Computed values

Task: estimate the optB88-vdW//rev-vdW-DF2 result for SiI₂N(CH₃)₂ adsorbed on silicon-terminated ZrSi₂(021) (lattice axes c < a < b) (remark: the same calculation in rev-vdW-DF2 missed its lab check; some starts fell apart, so it may be short-lived).
Answer: formation energy (against CH4(g), NH3(g), SiH4(g), HI(g) and H2(g)) -1.62 eV

Task: estimate the rev-vdW-DF2 result for O-precovered Ru(101̄5) (8.9 O per nm²) with adsorbed HCO (1.35 nm² of surface per periodic cell) (remark: this method missed its lab check on clean surfaces; the layer rearranges into a higher form than its reference, and a lower one may exist; the search may have missed a lower arrangement of the layer).
Answer: formation energy (against CH4(g), H2O(g) and H2(g)) 1.56 eV and change in adsorption energy from the clean surface (positive if weaker) 0.92 eV

Task: estimate the HISS result for an O vacancy near the interface of amorphous La2O3 on amorphous HfO2 (5.4 Å into the amorphous HfO2 from interface 1, at a site bonded to 3 Hf, Fermi level at the VBM of amorphous La2O3, against O2 molecules) (remark: one site in one model; not converged with the cell's size; not checked against measurements).
Answer: formation energy (charge +1) 2.26 eV

Task: estimate the DFT-r2SCAN result for V_N near the Si₃N₄/Si(111) interface (5.4 Å into the a-Si₃N₄ layer from interface 1, bonded to 3 Si, EF at EV(Si), reference: N₂ molecules) (remark: one site in one model; not checked against measurements).
Answer: formation energy (charge +1) 3.12 eV and formation energy (charge 0) 4.13 eV

Q: What does HSE06 (relaxed in HSE06) give for the F dopant at the O site of amorphous Ga-Zn-O with cation ratio Ga:Zn = 1:2 (O site initially coordinated by four Zn (1.95, 1.97, 2.00, 2.02 Å), Fermi level at the CBM, chemical potentials from ½F₂ and ½O₂) (remark: a learned potential made the glass; not checked against measurements; one site in one model; includes a lasting rearrangement of the glass)?
A: The formation energy (charge +1) is -1.21 eV.

Q: What does HISS give for a V_Si defect in the near-interface region of SiO₂-on-Si₀.₅Ge₀.₅(001) with Si₀.₅Ge₀.₅ pseudomorphically strained to Si (0.9 Å into the Si0.5Ge0.5 from interface 1, at a site bonded to 1 Ge + 2 O + 1 Si, Fermi level at the VBM of Si0.5Ge0.5, against Si) (remark: one site in one model; not checked against measurements)?
A: The formation energy (charge -2) is 4.12 eV.

Task: estimate the r2SCAN+rVV10//rev-vdW-DF2 result for SiHSi(ads) on Rh(100) (remark: the same calculation in rev-vdW-DF2 missed its lab check; an adsorbate has partly split).
Answer: formation energy (against SiH4(g) and H2(g)) -5.07 eV

Q: What does RPBE//rev-vdW-DF2 give for Hf(NH₂)Br₂ on Hf/N-terminated HfN(100) (remark: the same calculation in rev-vdW-DF2 missed its lab check)?
A: The formation energy (against Hf(s), HBr(g), NH3(g) and H2(g)) is -4.56 eV.

Task: estimate the HISS result for Pt on Si's site near the interface of pseudomorphic Si0.75Ge0.25 on Si(001) (2.1 Å into the Si0.75Ge0.25 from interface 1, at a site bonded to 4 Si, Fermi level at the VBM of Si0.75Ge0.25, against fcc Pt and Si) (remark: one site in one model; a hybrid's energy for a metal is a doubtful reference; not checked against measurements).
Answer: formation energy (charge +2) 0.59 eV, formation energy (charge +1) 0.40 eV, formation energy (charge 0) 0.47 eV, formation energy (charge -1) 1.26 eV and formation energy (charge -2) 2.44 eV

Q: What does optB88-vdW//rev-vdW-DF2 give for C2 adsorbed on Al/Co-terminated CoAl(110) precovered with 6.6 AlCl per nm² (0.91 nm² cell) (remark: the same calculation in rev-vdW-DF2 missed its lab check on clean surfaces)?
A: The formation energy (against CH4(g) and H2(g)) is 3.60 eV.

Q: What does r2SCAN+rVV10//rev-vdW-DF2 give for atomic H on Cl-precovered Mo(321) (7.2 Cl/nm²) (1.11 nm² of surface per periodic cell) (remark: the same calculation in rev-vdW-DF2 missed its lab check on clean surfaces)?
A: The formation energy (against H2(g)) is -0.73 eV and the change in adsorption energy from the clean surface (positive if weaker) is 0.17 eV.

Q: What does rev-vdW-DF2 give for CH3CCHC(CH2)O adsorbed on Al-terminated NiAl(100) (remark: this method missed its lab check)?
A: The formation energy (against CH4(g), H2O(g) and H2(g)) is 2.89 eV.

Task: estimate the RPBE//rev-vdW-DF2 result for SiH₃SiH₂ adsorbed on Ni/Si-terminated NiSi(111) precovered with 1.9 (EtCp) per nm² (1.54 nm² of surface per periodic cell) (remark: the same calculation in rev-vdW-DF2 missed its lab check on clean surfaces).
Answer: formation energy (against SiH4(g) and H2(g)) -0.26 eV

Task: estimate the HISS result for Hf-site Si near the a-HfO₂/a-In₃GaZn₂O₈ interface (2.5 Å into the amorphous HfO2 from interface 1, at a site bonded to 8 O, Fermi level at the VBM of amorphous In3GaZn2O8, against Si and hcp Hf) (remark: one site in one model; not converged with the cell's size; a hybrid's energy for a metal is a doubtful reference; not checked against measurements).
Answer: formation energy (charge +4) -0.80 eV, formation energy (charge +3) 0.06 eV and formation energy (charge 0) 3.61 eV

Q: What does DD-PBE0 give for interstitial Cl in amorphous In-Ga-Zn oxide (In:Ga:Zn = 3:2:1) (mean over sites, Fermi level at the conduction band minimum, against ½Cl2) (remark: a learned potential made the glass; not checked against measurements)?
A: The formation energy (charge -1) is -0.95 eV.

Q: What does DFT-HSE06 give for O interstitial near the Si(001) interface with HfO₂ (0.6 Å into the Si from interface 1, the upper (001) face of Si against HfO2, bonded to 2 Si at charge 0, bonded to 1 Hf + 1 Si at charge -2, Fermi level at the VBM of Si, against O2 molecules) (remark: one site in one model; not converged with the cell's size; not checked against measurements)?
A: The formation energy (charge 0) is -4.28 eV.

Task: estimate the DFT-r2SCAN result for interstitial H near the interface of Al2O3 on In-terminated InP(001) (1.7 Å into the InP from interface 2, the lower cation-terminated (001) face of InP against Al2O3, bonded to 1 P at charge +1, bonded to 1 P at charge -1, Fermi level at the VBM of InP, against H2 molecules) (remark: one site in one model; not checked against measurements).
Answer: formation energy (charge +1) -0.33 eV and formation energy (charge 0) 0.87 eV

Task: estimate the RPBE//rev-vdW-DF2 result for Al(N(CH3)3) adsorbed on Al/Cu-terminated η2-CuAl(001) (axes b < c < a) (remark: the same calculation in rev-vdW-DF2 missed its lab check).
Answer: formation energy (against Al(s), CH4(g), NH3(g) and H2(g)) 2.88 eV

Task: estimate the HISS result for the Ge interstitial near the interface between HfO₂/SiO₂ and Si₀.₇₅Ge₀.₂₅(001) strained to Si (1.4 Å into the amorphous SiO2 from interface 4, the lower (001) face of Si0.75Ge0.25 against SiO2, bonded to 3 O at charge +2, bonded to 1 H + 1 O + 2 Si at charge 0, Fermi level at the VBM of Si0.75Ge0.25, against Ge) (remark: one site in one model; its depth differs with its charge; not checked against measurements).
Answer: formation energy (charge +1) 2.68 eV

Task: estimate the RPBE//rev-vdW-DF2 result for atomic H adsorbed on Si-terminated tetragonal WSi2(112) precovered with 4.8 F per nm² (1.24 nm² cell) (remark: the same calculation in rev-vdW-DF2 missed its lab check on clean surfaces).
Answer: formation energy (against H2(g)) -0.19 eV and change in adsorption energy from the clean surface (positive if weaker) 0.34 eV

Q: What does r2SCAN+rVV10//rev-vdW-DF2 give for PH₂/MoSi₂(110) (tetragonal phase, Mo/Si-terminated) (remark: the same calculation in rev-vdW-DF2 missed its lab check)?
A: The formation energy (against PH3(g) and H2(g)) is -1.26 eV.

Q: What does RPBE//rev-vdW-DF2 give for Al(acac)(CH3) adsorbed on Al/Cu-terminated θ-CuAl2(101) (acac: acetylacetonate) (remark: the same calculation in rev-vdW-DF2 missed its lab check)?
A: The formation energy (against Al(s), CH4(g), H2O(g) and H2(g)) is 5.37 eV.

Q: What does rev-vdW-DF2 give for Ir(100) with adsorbed cyclo-CH₂CH₂CHCHCH₂CHCHCH (remark: this method missed its lab check)?
A: The formation energy (against CH4(g) and H2(g)) is 5.28 eV.

Task: estimate the optB88-vdW//rev-vdW-DF2 result for Al(CH3CH(CH2)CH3)(CH3) adsorbed on Al-terminated D023-ZrAl3(110) (remark: the same calculation in rev-vdW-DF2 missed its lab check; some starts fell apart, so it may be short-lived).
Answer: formation energy (against Al(s), CH4(g) and H2(g)) 2.18 eV

Q: What does r2SCAN+rVV10//rev-vdW-DF2 give for PF adsorbed on Si-terminated Mo5Si3(110) (remark: the same calculation in rev-vdW-DF2 missed its lab check)?
A: The formation energy (against HF(g), PH3(g) and H2(g)) is -1.34 eV.

Task: estimate the DFT-r2SCAN result for C interstitial near the interface of SiO₂ on the (0001) and (000-1) faces of 4H-SiC, model 3 (5.0 Å into the amorphous SiO2 from interface 2, the C face, (000-1), of 4H-SiC against SiO2, bonded to 1 O + 1 Si at charge +2, bonded to 1 O + 2 Si at charge -2, Fermi level at the VBM of 4H-SiC, against graphite) (remark: one site in one model; includes a wider rearrangement of the stack; not converged with the cell's size; not checked against measurements).
Answer: formation energy (charge +2) 4.61 eV

Q: What does DFT-r2SCAN give for a Si vacancy near the interface of HfO₂/SiO₂ on (001)-oriented Si (d = 4.4 Å into Si, interface 1, upper Si (001)/SiO₂, 4 Si neighbours bonded to the site, EF = VBM(Si), referenced to Si) (remark: one site in one model; a nearby site is lower; a lower state of another sort isn't counted; not checked against measurements)?
A: The formation energy (charge +1) is 3.92 eV and the formation energy (charge -1) is 4.31 eV.

Task: estimate the HISS result for interstitial chlorine in amorphous indium gallium oxide (In:Ga = 3:1) (site where it sits as a chloride ion in charge state -1, Cl bonded to two In atoms at 2.56 and 2.60 Å, EF at the CBM, relative to ½Cl₂) (remark: a learned potential made the glass; not checked against measurements; one site in one model).
Answer: formation energy (charge -1) -0.59 eV

Q: What does rev-vdW-DF2 give for SiH3SiH2 adsorbed on Si-terminated CoSi2(111) precovered with 2.7 Me-amd per nm² (1.49 nm² cell, Me-amd: N,N'-dimethylacetamidinate) (remark: this method missed its lab check on clean surfaces; the layer rearranges into a higher form than its reference, and a lower one may exist; the layer has a lower arrangement that the search missed)?
A: The formation energy (against SiH4(g) and H2(g)) is -0.60 eV.

Q: What does r2SCAN+rVV10//rev-vdW-DF2 give for CH2NH2 adsorbed on Al-terminated Ni2Al3(10-11) (remark: the same calculation in rev-vdW-DF2 missed its lab check)?
A: The formation energy (against CH4(g), NH3(g) and H2(g)) is -0.30 eV.

Task: estimate the optB88-vdW//rev-vdW-DF2 result for SiH₂I on δ-Ni₂Si(100) in the b < a < c setting, Ni-terminated, precovered with PF₃ (2.9 nm⁻²) (1.05 nm² of surface per periodic cell) (remark: the same calculation in rev-vdW-DF2 missed its lab check on clean surfaces; the layer rearranges into a higher form than its reference, and a lower one may exist).
Answer: formation energy (against SiH4(g), HI(g) and H2(g)) -2.54 eV

Q: What does optB88-vdW//rev-vdW-DF2 give for Ti(N(CH3)2)3Cp adsorbed on N/Ti-terminated TiN(100) (remark: the same calculation in rev-vdW-DF2 missed its lab check)?
A: The formation energy (against Ti(N(CH3)2)3Cp(g)) is -1.38 eV.